| Compound | Symmetry | System | measured | Method | Remark | Result |
|---|---|---|---|---|---|---|
| orthorhombic Pb$_{2}$SSe$_{2}$TeZn$_{2}$ | Amm2 | - | - | v2-sregTM | doubtful | hole effective mass (harmonic mean over directions) 0.492 mₑ |
| orthorhombic C$_{3}$H$_{3}$BrO$_{2}$ | Cmc2$_{1}$ | pressure: 4 GPa | - | PBEsol+D4 | - | hole effective mass (harmonic mean over directions) 2.371 mₑ |
| rhombohedral PbTe$_{4}$Zn$_{3}$ | R3m | - | - | DFT (PBEsol) | - | hole effective mass (harmonic mean over directions) 0.411 mₑ |
| AlKFr2Cl6 | Fm-3m | - | - | AK13 | doubtful | hole effective mass (harmonic mean over directions) 5.461 mₑ |
| open-framework elemental silicon (Si24) | - | uniaxial ε_[001] = +1.6%, ε$_{⊥}$ = 0 | unstrained Si (Fd-3m): hole mass = 0.537 m_e | GFN1-xTB (tight binding) | - | hole effective mass (harmonic mean over directions) 0.451 mₑ; energy relative to the unstrained structure 2.101 meV/atom; uniaxial stress (+ tensile, − compressive) 1.738 GPa |
| 2H-ScCuO2 | P63/mmc | +1.5% uniaxial strain along [0001], other dimensions held | - | DFT (PBEsol) | doubtful | hole effective mass (harmonic mean over directions) 1.980 mₑ |
| monoclinic C$_{10}$H$_{8}$N$_{2}$ | P2$_{1}$/c | - | - | rVV10 | doubtful | hole effective mass (harmonic mean over directions) 3.937 mₑ |
| CH4N2Se | P-421m | +1% biaxial strain in the (001) plane | - | rVV10 | doubtful | hole effective mass (harmonic mean over directions) 2.126 mₑ |
| monoclinic Al$_{5}$As$_{5}$InSb | Cm | - | - | TASK | - | hole effective mass (harmonic mean over directions) 0.279 mₑ |
| cubic CaNaSnTl | F$\bar{4}$3m | - | - | mBJ | doubtful: the gap is so narrow that the bands may be inverted | hole effective mass (harmonic mean over directions) 0.115 mₑ |
| monoclinic LiOTl | C2/m | - | - | r2SCAN meta-GGA | - | hole effective mass (harmonic mean over directions) 0.688 mₑ |
| Rb2CaBr4 | I4/mmm | - | - | LAK | - | hole effective mass (harmonic mean over directions) 2.029 mₑ |
| orthorhombic Ba$_{3}$Ge$_{2}$O$_{8}$Sr | Amm2 | [100], [010] shear strain component = +1.5% | - | BEEF-vdW | doubtful | hole effective mass (harmonic mean over directions) 2.318 mₑ |
| perfluoromethane phase II | - | pressure: 4 GPa | - | DFT-LDA | doubtful | hole effective mass (harmonic mean over directions) 5.633 mₑ |
| orthorhombic Li$_{2}$O (dilithium oxide) | Pnma | biaxially strained by +3% in the (100) plane, cell otherwise fixed | - | AM05 | - | hole effective mass (harmonic mean over directions) 1.536 mₑ |
| θ-aluminum(III) oxide | C2/m | uniaxial strain ε = +1.2% along [100] | - | r2SCAN meta-GGA | - | hole effective mass (harmonic mean over directions) 3.974 mₑ; energy relative to the unstrained structure 0.823 meV/atom; uniaxial stress (+ tensile, − compressive) 2.605 GPa |
| orthorhombic Ge$_{2}$N$_{2}$O | Cmc2$_{1}$ | uniaxial strain ε = +1% along [010] | - | DFT (PBEsol) | - | hole effective mass (harmonic mean over directions) 1.420 mₑ; energy relative to the unstrained structure 0.511 meV/atom; uniaxial stress (+ tensile, − compressive) 1.395 GPa |
| rhombohedral Br$_{2}$HfSe | R3m | - | - | r2SCAN meta-GGA | - | hole effective mass (harmonic mean over directions) 2.142 mₑ |
| Na2NiO2 | Immm | -1.5% biaxial strain in the (100) plane | - | mBJ | doubtful | hole effective mass (harmonic mean over directions) 4.243 mₑ |
| orthorhombic Ge$_{2}$O$_{8}$SiSn | Pmmm | - | - | r2SCAN meta-GGA | - | hole effective mass (harmonic mean over directions) 1.480 mₑ; Hill shear modulus 139.6 GPa; aggregate Young's modulus Y (VRH) 353.7 GPa; Poisson's ratio (Hill) 0.267; longitudinal acoustic velocity (polycrystalline average) 8.543 km s⁻¹ |
| tetragonal Na$_{2}$Se$_{4}$SnZn | I$\bar{4}$2m | pressure: 4 GPa | - | DFT (PBEsol) | - | hole effective mass (harmonic mean over directions) 0.519 mₑ |
| monoclinic CdMg$_{3}$SeTe$_{4}$Zn | Cm | - | - | r2SCAN meta-GGA | - | hole effective mass (harmonic mean over directions) 0.572 mₑ; Hill shear modulus 15.74 GPa; aggregate Young's modulus Y (VRH) 41.89 GPa; Poisson's ratio (Hill) 0.331; longitudinal acoustic velocity (polycrystalline average) 3.748 km s⁻¹ |
| rhombohedral NaScTe$_{2}$ | R$\bar{3}$m | - | - | MS1 | - | hole effective mass (harmonic mean over directions) 0.318 mₑ |
| C2H4N2Se2 | P21/c | - | - | rVV10 | - | hole effective mass (harmonic mean over directions) 1.225 mₑ |
| cubic monocalcium silicate perovskite | - | pressure: 9 GPa | - | r2SCAN meta-GGA | - | hole effective mass (harmonic mean over directions) 0.867 mₑ |
| trigonal BeCd$_{5}$Te$_{6}$ | P3m1 | ε$_{biax}$ = -2.4% in the (11$\bar{2}$0) plane | - | r2SCAN meta-GGA | - | hole effective mass (harmonic mean over directions) 0.310 mₑ; energy relative to the unstrained structure 7.985 meV/atom; average of the two in-plane principal stresses (tension taken as positive) -1.481 GPa |
| orthorhombic SeO$_{2}$ (selenious anhydride) | Pmc2$_{1}$ | ε$_{biax}$ = +2% in the (010) plane | - | DFT-LDA | - | hole effective mass (harmonic mean over directions) 2.017 mₑ; energy relative to the unstrained structure 2.145 meV/atom; average of the two in-plane principal stresses (tension taken as positive) 1.451 GPa |
| orthorhombic Cd$_{3}$PbSeTe$_{3}$ | Pmm2 | ε$_{biax}$ = +1% in the (001) plane | - | GLLB-SC | doubtful | hole effective mass (harmonic mean over directions) 0.900 mₑ |
| tetragonal BaCrO$_{4}$ (barium chromate(VI)) | I4$_{1}$/a | pressure: 10 GPa | - | mTASK | - | hole effective mass (harmonic mean over directions) 2.020 mₑ |
| monoclinic BrC$_{3}$N | P2$_{1}$/m | pressure: 3 GPa | - | DFT-LDA | - | hole effective mass (harmonic mean over directions) 1.233 mₑ |
| orthorhombic Cl$_{5}$Na$_{4}$Tl | Immm | - | - | DFT (PBEsol) | doubtful | hole effective mass (harmonic mean over directions) 0.659 mₑ |
| SbCl5 | P21/c | at 1 GPa | - | vdW-DF3-opt2 | - | hole effective mass (harmonic mean over directions) 2.085 mₑ |